When calcium lead hydride (Ca₃PbH₂) (Cmcm, orthorhombic) (at T = 300 K) is calculated with r²SCAN, the lattice thermal conductivity is 2.2 W/(m K), the isotopically pure lattice thermal conductivity is 2.2 W/(m K), the lattice thermal conductivity in 100 nm grains is 1.5 W/(m K), the lattice thermal diffusivity is 1.7 mm²/s, the isochoric heat capacity is 1.32 MJ/(m³ K) and the heat capacity weighted anharmonic linewidth percent of frequency is 2.5.
We ran r²SCAN on orthorhombic As₂O₅ (at T = 300 K) and found that its lattice thermal conductivity is 4.6 W/(m K), its isotopically pure lattice thermal conductivity is 4.7 W/(m K), its lattice thermal conductivity in 100 nm grains is 3.5 W/(m K), its lattice thermal diffusivity is 2.0 mm²/s, its isochoric heat capacity is 2.31 MJ/(m³ K) and its heat capacity weighted anharmonic linewidth percent of frequency is 1.7.